DFT results

| formula | symmetry | case | functional | result |
|---|---|---|---|---|
| LaMgAl | Imma | compare: mixture | RPBE | GGA-RPBE atomic volume 25.65 Å^3/atom; RPBE enthalpy of formation ΔHf at 0 K -0.307 eV atom⁻¹ |
| RbFeTe2 | I-4m2 | - | r2SCAN linear response, Monte Carlo | T_N (linear response) 416 K |